gaseous Si(OMe)3(dmae)⁺, doublet, cation of: (2-dimethylaminoethoxy)trimethoxysilane by ωB97X-D3(BJ) => shortest Si-O distance (center to ligand) 1.611 Å, longest Si-O distance (center to ligand) 1.648 Å, Si-N distance 3.651 Å, smallest N-Si-O angle 50 degrees, largest N-Si-O angle 162 degrees, smallest O-Si-O angle 104 degrees